According to DFT (PBEsol), the (11-20) facet of GaAl<sub>2</sub>N<sub>3</sub> (P-3m1, no. 164) (slab thickness = 5.8 Å) has an electron affinity of 4.45 eV.